Simulation summary

Crystal & Symmetry & System & Method & Remark & Result \\
\hline
BaAl2(P2O7)2 & P-1, No. 2 & - & DFT (r2SCAN) & without LO-TO splitting & highest Γ-point phonon frequency 1263 1/cm \\
Nd2HgO4 & C2/m, No. 12 & p-type conduction & r2SCAN with spin–orbit coupling & - & Seebeck coefficient S at T = 900 K and doping concentration 1e+18 cm⁻³ 833 uV/K; Seebeck coefficient S at T = 900 K and doping concentration 1e+19 cm⁻³ 635 uV/K; Seebeck coefficient S at T = 900 K and doping concentration 1e+20 cm⁻³ 437 uV/K; Seebeck coefficient S at T = 900 K and doping concentration 1e+21 cm⁻³ 238 uV/K \\
CaPd2Si2 & I4/mmm & - & DFT (r2SCAN) & - & intrinsic resistivity at 300 K 18.0 μΩ cm \\
Sn4Te3Se & Cmmm, No. 65 & n-type carriers & r2SCAN with spin–orbit coupling & The undoped crystal's own electrons and holes change the coefficient by 10 μV/K or more up to 10¹⁹ per cm³ at 300 K, up to 10²⁰ at 600 K and up to 10²⁰ at 900 K, and the second set's often at heavier doping and lower temperature too. Those values, of which some even have their sign reversed, hang on the overlap, and on giving electrons and holes the same relaxation time. r2SCAN can close a real gap. HSE06 gives these bands no gap & maximum S²σ/τ at 300 K 19 ×10¹⁰ W/(m K² s); maximum S²σ/τ at 600 K 70 ×10¹⁰ W/(m K² s); maximum S²σ/τ at 900 K 130 ×10¹⁰ W/(m K² s) \\
CuSbS3 & R-3, No. 148 & n-type carriers & HSE06 with spin–orbit coupling & - & Seebeck coefficient S at T = 900 K and doping concentration 1e+18 cm⁻³ -420 uV/K; Seebeck coefficient S at T = 900 K and doping concentration 1e+19 cm⁻³ -358 uV/K; Seebeck coefficient S at T = 900 K and doping concentration 1e+20 cm⁻³ -194 uV/K; Seebeck coefficient S at T = 900 K and doping concentration 1e+21 cm⁻³ -76 uV/K \\
CdBe4Te5 & I-4m2, No. 119 & - & r2SCAN+rVV10 & - & single-axis rms displacement u_rms (Cd, 298 K) 0.124 Å; single-axis rms displacement u_rms (Be, 298 K) 0.105 Å; single-axis rms displacement u_rms (Te, 298 K) 0.091 Å \\
CsGa3 & I-4m2, No. 119 & - & r2SCAN with spin–orbit coupling & The undoped crystal's own electrons and holes change the coefficient by 10 μV/K or more up to 10¹⁹ per cm³ at 600 K and up to 10²⁰ at 900 K, and the second set's often at heavier doping and lower temperature too. Those values hang on the gap, and on giving electrons and holes the same relaxation time. r2SCAN usually makes a gap too narrow. HSE06 gives these bands a gap of 0.43 eV & number density of carriers of each sign without doping at 300 K 6.1e+16 cm^-3; number density of carriers of each sign without doping at 600 K 4.3e+18 cm^-3; number density of carriers of each sign without doping at 900 K 2.5e+19 cm^-3 \\
Cd2Zn2TeSe3 & C2, No. 5 & - & HSE06 with spin–orbit coupling & - & σ/τ in the direction of maximum conductivity at zero doping and T = 900 K 0.00017 ×10¹⁸ per Ω m s; relaxation-time-normalized conductivity at 900 K (undoped, second-highest principal value) 0.00017 ×10¹⁸ per Ω m s; undoped electrical conductivity over relaxation time along the third principal axis at 900 K 0.00016 ×10¹⁸ per Ω m s \\
InGa3Sb4 & P-43m, No. 215 & p-type conduction & r2SCAN with spin–orbit coupling & The undoped crystal's own electrons and holes change the coefficient by 10 μV/K or more up to 10¹⁹ per cm³ at 300 K, up to 10¹⁹ at 600 K and up to 10¹⁹ at 900 K, and the second set's often at heavier doping and lower temperature too. Those values, of which some even have their sign reversed, hang on the gap, and on giving electrons and holes the same relaxation time. r2SCAN can close a real gap & Seebeck coefficient S at T = 300 K and doping concentration 1e+18 cm⁻³ 56 uV/K; Seebeck coefficient S at T = 300 K and doping concentration 1e+19 cm⁻³ 189 uV/K; Seebeck coefficient S at T = 300 K and doping concentration 1e+20 cm⁻³ 68 uV/K \\
BaYbSi4N7 & P63mc, No. 186 & - & DFT (r2SCAN) & - & hull distance 0.0 meV per atom; cohesive energy 5.74 eV atom⁻¹; crystal density 5.61 g/cm3; spin-orbit-corrected formation energy per atom -1.420 eV atom⁻¹ \\
Ba3Mg2Sb4 & C2/m, No. 12 & - & r2SCAN+rVV10 & - & single-axis rms displacement u_rms (Ba, 0 K) 0.042 Å; single-axis rms displacement u_rms (Mg, 0 K) 0.061 Å; single-axis rms displacement u_rms (Sb, 0 K) 0.042 Å \\
Cu2CdGeTeS3 & Cm & electrons & r2SCAN with spin–orbit coupling & The undoped crystal's own electrons and holes change the coefficient by 10 μV/K or more up to 10¹⁸ per cm³ at 600 K and up to 10¹⁹ at 900 K, and the second set's often at heavier doping and lower temperature too. Those values hang on the gap, and on giving electrons and holes the same relaxation time. r2SCAN usually makes a gap too narrow. HSE06 gives these bands a gap of 1.17 eV & maximum S²σ/τ at 300 K 2.8 ×10¹⁰ W/(m K² s); maximum S²σ/τ at 600 K 10 ×10¹⁰ W/(m K² s); maximum S²σ/τ at 900 K 20 ×10¹⁰ W/(m K² s) \\
sillenite Bi12SiO20 & - & - & DFT (r2SCAN) & signs depend on the cell's orientation & SHG coefficient d14 1.23 pm/V \\
Ge2Se3 & R-3m, No. 166 & - & r2SCAN+rVV10 & without LO-TO splitting & highest Γ-point phonon frequency 263 1/cm \\
plumboselite (Pb3O2(SeO3)) & - & - & r2SCAN+rVV10 & - & energy of the nonpolar reference structure relative to the polar phase 234 meV per atom \\
ZnO & R3m, No. 160 & - & r2SCAN with spin–orbit coupling & The undoped crystal's own electrons and holes change the coefficient by 10 μV/K or more up to 10¹⁸ per cm³ at 900 K, and the second set's often at heavier doping and lower temperature too. Those values hang on the gap, and on giving electrons and holes the same relaxation time. r2SCAN usually makes a gap too narrow. HSE06 gives these bands a gap of 2.47 eV & intrinsic S at 900 K -526 uV/K \\